Computed values

PET-MAD-S 1.6 (machine-learned potential) run on Mg5ZnSe6 (R3) finished: atomic volume = 25.8 A^3/atom
GGA-PBEsol run on CuAuO₂ (R3̄m) finished: density = 8.664 g cm⁻³, avg. NN distance rNN = 1.891 Å, lattice parameter a = 3.475 Å, cell length c = 16.09 Å, average nearest-neighbor distance at the 6-coordinate Au site = 2.195 Å
PBE+D3 run on Sb2Te3, sheet finished: ionization potential = 4.99 eV
r²SCAN+D3(BJ) run on AuCuSn₂ (P3̄1m), [11̄00] axis strained uniaxially by +2.4% finished: atomic volume = 20.6 A^3/atom
r²SCAN run on 3R-MoS₂, +1% biaxial (0001) strain at constant perpendicular cell length (remark: doubtful) finished: electron band mass = 0.65 m_0 [observed: MoS2 (P63/mmc): electron mass 0.85 m_e (approximate, electron-doped surface layer, density of order 1e13 cm-2, ARPES)]
GGA-PBE run on Mg2CdZnSe4 (Cm) finished: harmonic average of the effective mass of holes over crystal directions = 0.429 m_0
SCAN run on B2 TiCo (Pm-3m), -2.25% uniaxial strain along [111], other dimensions held finished: net spin moment = 0.45 Bohr magnetons per atom
GGA-PBE run on Au₄In₇Bi (Amm2), (100) in-plane biaxial strain of +1.6% finished: electronic density of states near the Fermi level (within about 0.4 eV) = 0.363 states/eV per atom, average in-plane stress (σxx + σyy)/2 (tensile > 0) = 1.207 GPa